Computed values

* unsupported 4-cation-layer (100) slab cleaved from ferroelectric o-ZrO₂ (Pca21), polar axis c, with 2 × (O replaced by 2 F) on each face per 26 Å² cell: one-shot HSE06 on r2SCAN+rVV10 orbitals and geometries (remark: this method missed its lab check; the k-mesh can miss a band edge) ionisation energy (from the bulk band edge, mean of both faces) 10.14 eV
* unsupported 3-cation-layer (111) slab cleaved from ferroelectric o-HfO₂ (Pca21), polar axis c, with 4 × (O replaced by 2 F) on each face per 45 Å² cell, faces named by its polarization as cut: HSE06 on r2SCAN+rVV10 geometries (remark: not checked against measurements; the film left that phase as it relaxed, and what it became depends on the search; the k-mesh can miss a band edge) ionisation energy (polarization's positive face) 9.97 eV, ionisation energy (polarization's negative face) 9.51 eV, electron affinity (polarization's positive face) 3.81 eV, electron affinity (polarization's negative face) 3.35 eV, theoretical band gap (counting any surface states) 6.16 eV
* a free-standing (010) film of 4 cation layers cut from polar orthorhombic (Pca21) Hf0.5Zr0.5O2, polar axis c, Hf and Zr in alternate planes, with 2 × (O replaced by 2 F) on each face per 27 Å² cell: r2SCAN+rVV10 (remark: the same calculation in HSE06 missed its lab check; it may have no barrier to the lower form; only metastable; the k-mesh can miss a band edge) ionisation energy (from the bulk band edge, face with the higher vacuum level) 9.96 eV, ionisation energy (from the bulk band edge, face with the lower vacuum level) 7.87 eV